Mo [Im-3m] (+3% uniaxial strain along [001], other dimensions held) was studied in EAM (force field), where its energy relative to the unstrained cell equals 18.81 meV/atom and its uniaxial stress, positive in tension equals 12.31 GPa.
Within MACE-MPA-0 (machine-learned potential), RbCdYBr5Cl [P1] (+2% uniaxial strain along [001]) is found to have an energy relative to the unstrained cell of 0.426 meV/atom and a uniaxial stress, positive in tension of 0.177 GPa.
Within r2SCAN+D3(BJ), Hf2S3Se [Pm] (-0.75% biaxial strain in the (100) plane) is found to have an energy relative to the unstrained cell of 1.386 meV/atom and a mean in-plane stress, positive in tension of -1.296 GPa.
Within r2SCAN+D3(BJ), Sn3PtS6Se2 [P3m1] (uniaxial strain ∥ [11-20]: +1.2%) is found to have an energy relative to the unstrained cell of 1.273 meV/atom and a uniaxial stress, positive in tension of 1.476 GPa.
Within HSE, ordered Sn0.6Si0.4 [Imm2] (uniaxial strain ∥ [010]: -0.5%) is found to have an energy relative to the unstrained cell of 0.233 meV/atom and a uniaxial stress, positive in tension of -0.520 GPa.
TaAsO5 [P4/nmm] (uniaxial strain ∥ [110]: -3.6%) was studied in PET-OMAD-S (machine-learned potential), where its energy relative to the unstrained cell equals 7.614 meV/atom and its uniaxial stress, positive in tension equals -5.072 GPa.
Within MACE-MPA-0 (machine-learned potential), Mg2Pb3S5 (magnesium lead sulfide) [R-3m] (uniaxial strain ∥ [1-100]: -2%) is found to have an energy relative to the unstrained cell of 1.622 meV/atom and a uniaxial stress, positive in tension of -1.120 GPa.
Within r²SCAN, InGa3P2Sb2 [R3m] (+1.5% shear strain between [11-20] and [1-100]) is found to have an energy relative to the unstrained cell of 0.592 meV/atom and a shear stress of 0.506 GPa.